DFT results

amorphous HfO₂ with 6.7 OH/nm², reaction C3H9Si* + H2O → C3H10OSi + H* at a full inhibitor layer of chlorotrimethylsilane (bound by SiMe3Cl + H* → SiC3H9* + HCl; 2.5 per nm²), supercell area of 1.19 nm² by r2SCAN+rVV10 (remark: one patch of a glass that a learned potential made) → newly formed H-O bond length in the product 0.96 Å
isolated neutral Rb–Te atom pair, lowest state found, E(AB) − E(A) − E(B) by scalar-relativistic r2SCAN (remark: not checked against measurements) → interatomic potential energy U(r) at r = 0.3 Å 11242.3 eV, interatomic potential energy U(r) at r = 0.35 Å 7703.0 eV, interatomic potential energy U(r) at r = 0.4 Å 5336.0 eV, interatomic potential energy U(r) at r = 0.45 Å 3786.8 eV, interatomic potential energy U(r) at r = 0.5 Å 2783.2 eV, interatomic potential energy U(r) at r = 0.6 Å 1616.4 eV
EtCpH adsorbed on hydroxylated α-Al2O3(0001), with 15.3 bridging OH per nm², adsorbed without dissociation, 0.73/nm² by r2SCAN+rVV10 → deformation energy of the surface 0.02 eV, adsorbate preparation energy 0.01 eV, interaction energy between the deformed adsorbate and the deformed surface -0.78 eV, Ec^nl contribution to E_ads -0.41 eV
amorphous phase of In-Ga-Zn-O with 5:1:6 cation stoichiometry, O atom (bonded to 2 In and 2 Zn; 2.83 Å from the defect) at an O vacancy (charge +2; the missing O was bonded to 2 In and 1 Zn; nearest metals Zn at 2.1 Å, In at 2.4 Å, In at 2.4 Å, Zn at 3.0 Å and In at 3.3 Å) by r2SCAN meta-GGA (remark: not checked against measurements; a learned potential made the glass; includes a lasting rearrangement of the glass; without the cell's charged background, about 0.2 eV higher per unit of positive charge; with the core hole its sign may differ) → initial-state ΔBE(O 1s) vs. the O mean in the defect-free film 0.45 eV, initial-state O 1s core-level binding energy shift relative to the same atom in the defect-free structure 0.61 eV
2H-tungsten(IV) selenide, substitutional beryllium impurity at the tungsten site (Be(W)), each chemical potential set to the energy per atom of the pure element by HSE06 hybrid DFT (remark: a hybrid suits this metal reservoir poorly; not checked against measurements) → ΔEf(q = 0) with the Fermi energy at the VBM 4.12 eV
amorphous phase of In-Ga-Zn-O with 1:3:6 cation stoichiometry, O atom (bonded to 4 Zn; 3.17 Å from the defect) at an O vacancy holding one H (charge +1; as H on metal; the missing O was bonded to 1 In, 1 Ga and 2 Zn; nearest metals Ga at 1.9 Å, Zn at 2.0 Å, Zn at 2.4 Å, In at 2.8 Å and Zn at 3.6 Å) by LAK on r2SCAN geometries (remark: such values missed their lab check; a learned potential made the glass) → NQCC C_Q for ¹⁷O 1.44 MHz
balanced reaction MoBr₄(g) + 2 BH₃(g) ⟶ Mo(s) + 2 H₂(g) + 2 BHBr₂(g) by rev-vdW-DF2 (remark: this method missed its lab check, putting depositions too far uphill) → electronic energy change of the reaction, ΔE -2.30 eV, reaction free energy at 200 °C with each gas at 1 bar -2.81 eV, reaction free energy at 300 °C with each gas at 1 bar -2.90 eV, reaction free energy at 400 °C with each gas at 1 bar -2.98 eV
α-cristobalite SiO2(101) with 4.9 single silanols per nm², surface O atom (bonded to H and Si, and to Hf of the adsorbate; level with the adsorbate-free surface's top heavy atom) beside the adsorbed product of the step O-Hf(NEtMe)3* + H2Se → O-Hf(NEtMe)2(SeH)* + HNEtMe (earlier: Hf(NEtMe)4 binds at O-H and loses NEtMe as HNEtMe), coverage 0.61 per nm² by r2SCAN on r2SCAN+rVV10 geometries (remark: the product may have lower forms) → Bader atomic charge q(O) in the electronic ground state -1.49 e, q_Bader(O) with the core hole (hole charge included) -0.91 e
Si(110) with adsorbed H covering the rest of the surface, band of the antisymmetric deformation of SiH3 bonded to Ge (2 modes per cell) at the reacting site before the step SiH3* → SiH* + H2(g) (at two bonded surface atoms (Ge-SiH3 and Ge-H)), simulation cell of 1.3 nm² by r2SCAN+rVV10 (remark: not checked against measurements; this method's intensities are noisy on Si and Ge, and weak ones by twofold or more) → IIR per cell (E ⊥ surface) 3.8 km/mol
isolated neutral Cu–Re atom pair, lowest state found, E(AB) − E(A) − E(B) by scalar-relativistic Hartree-Fock (remark: not checked against measurements; lacks spin-orbit coupling, which matters here) → interatomic potential energy U(r) at r = 1 Å 152.2 eV, interatomic potential energy U(r) at r = 1.1 Å 95.39 eV, interatomic potential energy U(r) at r = 1.2 Å 61.43 eV, interatomic potential energy U(r) at r = 1.3 Å 40.40 eV, interatomic potential energy U(r) at r = 1.4 Å 27.39 eV, interatomic potential energy U(r) at r = 1.5 Å 18.28 eV
gas-phase dissociative electron attachment e⁻ + HfCpBr3 → HfBr3⁻ + Cp by PBE0-D3(BJ)//ωB97X-D3(BJ) (remark: not checked against measurements) → thermochemical threshold at 0 K 3.26 eV
aqueous conversion of [YCl2(OH)(H2O)4] (capped trigonal prismatic, singlet) to [YCl2(OH)(H2O)5] (dodecahedral, singlet), balanced with H2O(l) by ωB97M-V/SMD//B3LYP-D4 with 12 explicit outer waters and a learned potential's vibrations (remark: not checked against measurements; unsure by about 10 kJ/mol; a species may have a lower form) → standard ΔG at 25 °C 3.0 kJ mol⁻¹
ZrOsGe (space group P-62m), r2SCAN structure by r2SCAN meta-GGA → ρ₀λ product along a (constant mean free path approximation) 35.1 ×10⁻¹⁶ Ω m², ρλ along the c axis at constant λ 7.54 ×10⁻¹⁶ Ω m², ratio λ/⟨σ⟩ of mean free path to direction-averaged conductivity (constant λ) 15.8 ×10⁻¹⁶ Ω m²
GaN (wurtzite), Er content 4.17% of cation sites, zero external stress, random alloy modelled by one Ga₄₆Er₂N₄₈ SQS by HSE06 hybrid DFT (remark: not checked against measurements) → open-circuit LA velocity along c, vL^D 7.74 km s⁻¹
monatomic N adsorbate on a slab of Ru(0001) with H filling every fcc hollow, coverage of 0.99 × 10¹⁴ cm⁻² by r2SCAN+rVV10 (remark: at best metastable, as a reacted form is lower in r2SCAN+rVV10; a bond of the surface opens) → deformation energy of the surface 1.10 eV, interaction energy between the deformed adsorbate and the deformed surface -5.16 eV, Ec^nl contribution to E_ads -0.11 eV, change in zero-point energy upon adsorption 0.09 eV, highest-frequency harmonic mode of the adsorbate 579 cm-1
[MoO₂(C₆H₅O₇)(OH)]²⁻ dianion in the aqueous phase, distorted octahedral, singlet, ligand bound by 1 alcohol O and 2 carboxyl O, protonated at carboxyl O; ligand, in any protonation state: citrate by B3LYP-D4/C-PCM with no outer waters → O–H bond length for the most positively charged H 0.972 Å, zero point energy EZP 361.6 kJ mol⁻¹, coordination number of molybdenum 6
interstitial O₂ in a-InGaZnO₄, cavity-adjacent position occupied in the 0 charge state by spin-triplet O₂, both O atoms uncoordinated by metal by r2SCAN meta-GGA (remark: a learned potential made the glass; not checked against measurements, and a related check on crystals missed; one site in one model) → Ec − ε(0/2−) 0.38 eV, Ec − ε(0/−) 0.80 eV, Ec − ε(−/2−) -0.05 eV
wurtzite AlN (space group P63mc), As on Al's site, charge +1, spin 1/2, about Cs symmetry, nucleus: As with 4 N at 1.92 to 2.04 Å, part of the defect, 2.04 Å from the atom with the most spin by HSE06 hybrid DFT (remark: this charge is never the stable one; the sign means little, as η is near 1) → eQV_zz/h at the ⁷⁵As nucleus -13.4 MHz, ηQ 0.91
coherently strained W film on clean Ti-terminated TiN(111), 3 ML coverage by r2SCAN+rVV10 (remark: the slab's magnetism may be an artefact) → work function 4.62 eV, minimum interatomic distance between the first monolayer and substrate Ti 2.73 Å, QTAIM (Bader) charge per atom of the first layer -0.53 e, surface-layer spin moment per atom, magnitude, from Hirshfeld analysis 0.00 μ_B, first moment of the top layer's d-projected DOS relative to EF 0.10 eV
Fe adatom on a free-standing 1H-WSe₂ monolayer with a V_Se2 column vacancy (top and bottom Se of the same column missing) by HSE06+rVV10 on r2SCAN+rVV10 geometries (remark: not checked against measurements; assumes that the spin changes freely; leaving the opening costs more) → through-plane migration barrier across the sheet from the landing site 2.33 eV
the reaction CH3NH2* → CH3* + NH2* on Al-terminated Al3Ti(110) by harmonic transition-state theory on RPBE//rev-vdW-DF2 → log10(k1/s⁻¹), forward step, T = 200 °C -4.4, log10(k1/s⁻¹), forward step, T = 300 °C -1.1, log10(k1/s⁻¹), forward step, T = 400 °C 1.2, log₁₀(k_−1/s⁻¹), reverse step, per site with θ = 1 for each reacting adsorbate, T = 300 °C -7.3, log10 of the reaction probability per incident gas molecule at 300 °C -13.2
the gas-phase dissociative electron attachment e⁻ + SiCl2(NH2) → SiCl2 + NH2⁻ by B2GP-PLYP-D3(BJ)//ωB97X-D3(BJ) (remark: not checked against measurements) → thermochemical threshold at 0 K 2.13 eV
interstitial O₂ molecule in a-InGaZnO of composition In:Ga:Zn = 2:1:3, at a site beside a void where it rests at charge 0 as a triplet O2 molecule, with O bonded to Zn at 2.32 Å, and O bonded to Zn at 2.35 Å, Fermi level at the conduction band minimum, against O2 gas by DD-PBE0 (remark: a learned potential made the glass; not checked against measurements, and a related check on crystals missed; without dispersion; one site in one model; includes a lasting rearrangement of the glass) → formation energy at charge 0 2.06 eV
gas-phase ion-pair formation e⁻ + SiMeBr → SiBr⁺ + CH3⁻ + e⁻ by ωB97M-V//ωB97X-D3(BJ) (remark: not checked against measurements) → thermochemical threshold at 0 K 10.21 eV
monoclinic ZrO2 (space group P21/c), interstitial N, charge 0, spin 1/2, about C1 symmetry, nucleus: Zr with 7 O at 2.10 to 2.32 Å and 1 N at 2.20 Å, 2.2 Å from the atom with the most spin by PBEsol on HSE06 geometries (remark: this charge is never the stable one; the isotropic part lacks core polarization) → b(⁹¹Zr) (axial hf coupling, A∥ = a + 2b) -1.04 MHz
rutile TiO2 with 1 La for Ti and 1 Cl for O in 8 formula units, lowest arrangement found, stress-free, space group Imm2, the ideal rutile cell's axes a ≤ b, single domain at 0 K and fixed strain by DFT-LDA (remark: the same calculation in r2SCAN+rVV10 missed its lab check; a very soft mode makes the permittivity uncertain along one axis; the cell is polar, so this may be a frozen ferroelectric's response; undoped rutile TiO2 comes out much too soft) → lowest principal value of the static dielectric constant κ 16.2, intermediate principal static dielectric constant 37.3, maximum static dielectric eigenvalue ε_max 91.1
reaction N2H4* → 2 NH2* on Mo/N-terminated β-Mo2N(001) by harmonic transition-state theory on r2SCAN+rVV10//rev-vdW-DF2 (remark: the same calculation in rev-vdW-DF2 missed its lab check on barriers) → log10(k1/s⁻¹), forward step, T = 200 °C 10.8, log10(k1/s⁻¹), forward step, T = 300 °C 11.2, log10(k1/s⁻¹), forward step, T = 400 °C 11.6, log₁₀(k_−1/s⁻¹), reverse step, per site with θ = 1 for each reacting adsorbate, T = 300 °C -10.3, log10 of the reaction probability per incident gas molecule at 300 °C 0.0
the gas-phase reaction Be(NEt2)2 → BeH(NEt2) + EtN=CHMe by PBE0-D3(BJ) (remark: not checked against measurements; the saddle lies below the separated products) → single-step barrier height in enthalpy at 298 K 159.2 kJ mol⁻¹, activation entropy ΔS‡ at T = 298 K and p = 1 bar for a single step -15 J/(mol K)
reaction SiCl2* → SiCl* + Cl* on Ni/Si-terminated NiSi(111) precovered with 3.5 Cl per nm², A = 1.16 nm² by optB88-vdW//rev-vdW-DF2 (remark: the same calculation in rev-vdW-DF2 missed its lab check on clean surfaces' barriers; the saddle has no imaginary mode on a rigid slab; the surface itself rearranges; the layer rearranges into a higher form than its reference, and a lower one may exist) → transition-state energy relative to the adsorbed reactant 0.43 eV, ETS − E(separately adsorbed products) 1.00 eV, transition-state destabilisation relative to the clean surface, both energies referenced to the gas (positive = less stable) 0.59 eV
free-standing HfO₂ slab (parent phase: monoclinic P21/c, orientation: (-111), cation layers: 6), bare slab, 1 Ba_Hf + 1 V_O per 44 Å² cell, Ba in the topmost cation layer by r2SCAN+rVV10 (remark: this method missed its lab check) → segregation energy from the film's middle (negative if favorable) -3.325 eV per Ba
fivefold site on the (100) surface of ScF₃, reaction Sc(CH3)* + F* + CH4(g) → Sc(CH3)2* + HF(g) at a top Sc atom (originally bonded to 5 F), cell area 1.62 nm² by HSE06-D3(BJ)//r2SCAN+rVV10 (remark: not checked against measurements; a state may be metastable) → ΔE_rxn for the ligand-uptake step 3.15 eV
monoclinic gallia, substitutional copper impurity at the gallium site (Cu(Ga)), Ga site surrounded by 6 O atoms averaging 2.00 Å away, m_tot(q = +1) = 3 μB, m_tot(q = 0) = 2 μB by HISS (remark: the host also self-traps holes; such values missed their lab check) → vertical excitation energy from the VBM to the defect level, initial charge state +1 2.10 eV